- trigonal ZrSiC2 [P3m1]: SCAN+rVV10 (remark: doubtful) electron effective mass m* 0.26 m₀
- rhombohedral C5P4 [R3c]: PBEsol+D3(BJ) electron effective mass m* 2.42 m₀
- hexagonal Sr3Ba3As4P2 [P-62m]: r2SCAN electron effective mass m* 0.29 m₀
- monoclinic Al2Cs2Se3S [Pm]: r2SCAN+D4 electron effective mass m* 0.35 m₀
- tetragonal Ca2NaAsO [P4/mmm]: r2SCAN+D3(BJ) electron effective mass m* 0.25 m₀
- trigonal Sn2CaS3 [P-3m1]: r2SCAN electron effective mass m* 0.24 m₀
- SrGa2B2O7 [R32]: WC electron effective mass m* 0.57 m₀
- SrCa4CdS6 [C2/m]: AM05 electron effective mass m* 0.35 m₀
- monoclinic CdZn5Te5Se [Cm]: GLLB-SC electron effective mass m* 0.10 m₀
- orthorhombic Ga2Al2As3Bi [Cmm2]: r2SCAN electron effective mass m* 0.06 m₀
- tetragonal Sn4PbSeTe4 [I4mm]: N12 (remark: doubtful: the gap is so narrow that the bands may be inverted) electron effective mass m* 0.19 m₀
- triclinic BiHgCsBr3Cl3 [P1]: SOGGA electron effective mass m* 1.03 m₀
- orthorhombic HgMg3S4 [Cmmm]: LDA (remark: doubtful: the gap is so narrow that the bands may be inverted) electron effective mass m* 0.23 m₀
- tetragonal Mg3BeSe4 [I-42m]: MS-B86bl electron effective mass m* 0.22 m₀
- tetragonal Li4IClBr2 [I-4]: PBEsol electron effective mass m* 0.44 m₀
- monoclinic NiAs2 (nickel diarsenide) [C2/c]: LDA (remark: doubtful: the gap is so narrow that the bands may be inverted) electron effective mass m* 0.16 m₀
- orthorhombic GaVO4 (gallium vanadate) [Cmcm]: MS-B86bl electron effective mass m* 2.52 m₀
- SrAgRhH6 [F-43m]: PBEsol electron effective mass m* 0.55 m₀
- monoclinic Al2GaScN4 [Pm]: r2SCAN electron effective mass m* 0.29 m₀
- tetragonal ZnMg4Se5 [I-4m2]: SCAN+rVV10 electron effective mass m* 0.20 m₀
- tetragonal Ga6InP7 [I-4m2]: PBEsol electron effective mass m* 0.28 m₀
- monoclinic AsSeCl [C2/m]: TASK (remark: doubtful) electron effective mass m* 0.61 m₀
- monoclinic AlB3P3As [Pm]: r2SCAN+rVV10 electron effective mass m* 0.35 m₀
- CdScAsSe [R3m]: r2SCAN electron effective mass m* 0.22 m₀
- trigonal BaSrPCl [P3m1]: PBEsol electron effective mass m* 0.34 m₀
- tetragonal Cd4ZnS4Te [I-4]: PBEsol electron effective mass m* 0.10 m₀
- tetragonal Al4InN5 [I-4]: PBEsol electron effective mass m* 0.26 m₀
- monoclinic In2Ga3P4Sb [Cm]: r2SCAN electron effective mass m* 0.09 m₀
- monoclinic Sn2Pb2Te2SSe [Cm]: r2SCAN electron effective mass m* 0.16 m₀
- orthorhombic ZnCa2Te2S [Immm]: PBEsol electron effective mass m* 0.70 m₀
- rhombohedral Zn3Mg2O5 [R3m]: OFR2 electron effective mass m* 0.23 m₀
- monoclinic InNaRb2Br4 [P2/m]: r2SCAN electron effective mass m* 0.62 m₀